trigonal Pb-Sn-Bi compound PbSnBi2 (P3m1), (0001) plane strained biaxially by +0.75% by MS2 (remark: doubtful) -> Fermi-surface average of v_F 5.800 10⁵ m/s
WAl2 (Fm-3m), on the lattice of TaAl2 by GGA-PBE -> Fermi-surface average of v_F 3.378 10⁵ m/s
orthorhombic Sr-Pd compound SrPd (Cmcm) by r²SCAN (remark: doubtful) -> Fermi-surface average of v_F 3.162 10⁵ m/s
hcp Mg (P63/mmc), under 8 GPa pressure by GGA-PBE (remark: doubtful) -> Fermi-surface average of v_F 8.951 10⁵ m/s
AuCu3-type ScIn3 (Pm-3m), -3.6% uniaxial strain along [111] by GGA-PBEsol (remark: doubtful) -> Fermi-surface average of v_F 5.685 10⁵ m/s, strain energy 8.406 meV atom⁻¹
CoAg2Cu (Pmm2), -1.5% biaxial strain in the (001) plane by GGA-PBEsol (remark: doubtful) -> Fermi-surface average of v_F 2.770 10⁵ m/s
NiAs-type ZrTe (P63/mmc) by GGA-PBEsol (remark: doubtful) -> Fermi-surface average of v_F 3.117 10⁵ m/s
simple cubic Sn by MS2 -> Fermi-surface average of v_F 13.44 10⁵ m/s
trigonal Pd-Au-Sn compound PdAu2Sn (P3m1), under 8 GPa pressure by DFT-LDA (remark: doubtful) -> Fermi-surface average of v_F 7.132 10⁵ m/s
rhombohedral PbHgSe2 (lead mercury selenide) (R-3m) by GGA-PBE -> Fermi-surface average of v_F 4.483 10⁵ m/s
SnPb3 (P-4m2), on the lattice of GePb3 by GGA-PBE (remark: doubtful) -> Fermi-surface average of v_F 6.661 10⁵ m/s
rhombohedral Ag-Cu-Al compound AgCuAl2 (R3m), +2% (11-20) biaxial strain, out-of-plane dimension fixed by GGA-PBE (remark: doubtful) -> Fermi-surface average of v_F 8.095 10⁵ m/s